Simulation summary

| formula | symmetry | functional | result |
|---|---|---|---|
| Sr₂NiRhO₆ | #87 | r²SCAN+U | ρ 5.99 g/cm³; energy relative to competing phases -3 meV/atom |
| Co₄Ni₈CuZn₃ | #221 | r2SCAN meta-GGA | volume per atom 11.2 Å^3/atom |
| Sc₃RhC₄ | #71 | r2SCAN meta-GGA | magnetic moment per atom 0.00 μB per atom |
| MgIn | #88 | r2SCAN meta-GGA | magnetic moment per atom 0.00 μB per atom |
| TaZn | #194 | r2SCAN meta-GGA | E_f 0.17 eV atom⁻¹ |
| MoCu₆ | #148 | r2SCAN meta-GGA | volume per atom 12.2 Å^3/atom |
| La₂CuTiO₆ | #15 | HSE06 hybrid DFT | calculated VBM–CBM gap 3.03 eV |
| Cr₅VO₁₀ | #1 | r²SCAN+U | K_0 209 GPa |